First-principles data

cubic In1 Y2 Zn1 (Fm-3m)
functional: r²SCAN
near-Fermi-level density of states (DOS, window half-width ≈ 0.4 eV): 0.609 states/eV per atom